Simulation summary

Q: What does r2SCAN+rVV10 on r2SCAN geometries give for an Cu atom dissolved interstitially in amorphous TiO₂ (total charge +1, EF halfway between the band edges, sample mean over cells with the metal at each cell's lowest-energy site) (remark: not checked against measurements; a learned potential made the glass)?
A: The E_sol (ref. bulk Cu) is -0.56 eV and the incorporation energy relative to an isolated Cu atom is -4.70 eV.

Q: What does DFT (r2SCAN) give for an extra Na atom in amorphous silicon oxycarbide with 9% C and no H (charge +1, Fermi level at mid-gap, mean over cells' lowest sites) (remark: not checked against measurements; the glass is a bond-switching model)?
A: The E_sol (ref. bulk Na) is -1.76 eV and the incorporation energy relative to an isolated Na atom is -2.83 eV.

Q: What does PBEsol on rescaled r2SCAN geometries give for Sᵢ in scandium trialuminide (Al₃Sc) [No. 221] (ground-state site, S neighbors: 5 Al, host Al off-lattice, S source: H₂S, by-product: H₂) (remark: not checked against measurements)?
A: The dissolution energy neglecting zero-point vibrations is 2.21 eV and the impurity solution energy after r2SCAN zero-point correction is 2.11 eV.

Task: estimate the PBEsol on r2SCAN geometries result for Ru on V's site in VN [P-6m2] (rich limits set by the pure elements or spontaneous vacancies, ignoring other compounds) (remark: not checked against measurements).
Answer: dissolution energy of Ru from bulk Ru (V-rich) 3.45 eV and dissolution energy of Ru from bulk Ru (N-rich) 0.69 eV